Calculated properties

AuBa2As (Amm2)
functional: DFT-r2SCAN
E_f: -1.08 eV/atom

Os2NiRe (Cmcm)
functional: DFT-r2SCAN
E_f: 0.01 eV/atom

Pd4HgTe3 (Imm2)
functional: DFT-r2SCAN
E_f: -0.33 eV/atom

Cs2TlCuF6 (Fm-3m)
functional: HSE06+D3
E_f: -2.23 eV/atom

Be3Ru3NiV (R-3m)
functional: DFT-r2SCAN
E_f: -0.29 eV/atom

Ni3U2B (P63/mmc)
functional: DFT-r2SCAN
E_f: -0.21 eV/atom

ZrEuSiO5 (C2/c)
functional: r²SCAN+rVV10
E_f: -3.45 eV/atom

half-Heusler SnPtTi
functional: r²SCAN+rVV10
E_f: -0.93 eV/atom

Sn3PbPd2 (P-4m2)
functional: DFT-r2SCAN
E_f: -0.29 eV/atom

VFeO3 (R-3)
functional: r²SCAN+rVV10
E_f: -2.24 eV/atom

Be4BO4N (R3m)
functional: DFT-PBE
E_f: -2.36 eV/atom

Al4Pd4Ce (P4/nmm)
functional: DFT-r2SCAN
E_f: -0.89 eV/atom